{"compound": "Y2Fe3CoGe4", "space_group": "C222", "method": "DFT (PBEsol)", "density [g/cm³]": 7.480, "mean distance to the nearest neighbour [Å]": 2.456, "lattice constant a [Å]": 5.598, "lattice constant b [Å]": 9.839, "lattice constant c [Å]": 5.600, "mean distance from the Co site to its 4 nearest neighbours [Å]": 2.303}
{"compound": "Nb3VSe8", "space_group": "P-6m2", "method": "r²SCAN+D3(BJ)", "density [g/cm³]": 6.113, "mean distance to the nearest neighbour [Å]": 2.578, "lattice constant a [Å]": 3.442, "lattice constant c [Å]": 25.45, "mean distance from the Se site to its 3 nearest neighbours [Å]": 2.579}
{"compound": "B2 rhodium aluminide", "space_group": "Pm-3m, #221", "system": "-0.75% biaxial strain parallel to (001)", "method": "r2SCAN meta-GGA", "density [g/cm³]": 8.237, "mean distance to the nearest neighbour [Å]": 2.572, "shortest distance from Rh to its first shell of neighbours [Å]": 2.572, "longest distance from Rh to its first shell of neighbours [Å]": 2.572, "strain normal to the (001) plane [%]": 0.685, "lab value": "unstrained RhAl (Pm-3m): density = 8.1 g/cm³ (X-ray)"}
{"compound": "triclinic Ag2CdSnS2Se2", "space_group": "P1, #1", "method": "r2SCAN meta-GGA", "density [g/cm³]": 5.231, "mean distance to the nearest neighbour [Å]": 2.472, "lattice constant a [Å]": 7.026, "lattice constant b [Å]": 7.064, "lattice constant c [Å]": 8.914}
{"compound": "tetragonal NbZn2", "space_group": "I4/mmm, #139", "method": "DFT (PBEsol)", "density [g/cm³]": 8.326, "mean distance to the nearest neighbour [Å]": 2.663, "lattice constant a [Å]": 2.847, "lattice constant c [Å]": 11.01, "mean distance from the Zn site to its 12 nearest neighbours [Å]": 2.745}
{"compound": "triclinic C8H24Cl2AgN4O8", "space_group": "P-1, #2", "method": "r²SCAN+D3(BJ)", "density [g/cm³]": 1.919, "mean distance to the nearest neighbour [Å]": 1.196, "lattice constant a [Å]": 7.677, "lattice constant b [Å]": 7.949, "lattice constant c [Å]": 8.308, "mean distance from the Ag site to its 4 nearest neighbours [Å]": 2.222}
{"compound": "tetragonal MnCo4Pd4", "space_group": "I4/mmm, #139", "method": "DFT (PBEsol)", "density [g/cm³]": 10.34, "mean distance to the nearest neighbour [Å]": 2.486, "lattice constant a [Å]": 7.962, "lattice constant c [Å]": 3.630, "mean distance from the Pd site to its 12 nearest neighbours [Å]": 2.654}
{"compound": "FePt2Mn", "space_group": "Pmmm", "method": "DFT (PBEsol)", "remark": "not the ground state", "density [g/cm³]": 15.13, "mean distance to the nearest neighbour [Å]": 2.666, "lattice constant a [Å]": 2.742, "lattice constant b [Å]": 3.685, "lattice constant c [Å]": 5.443, "mean distance from the Mn site to its 12 nearest neighbours [Å]": 2.695}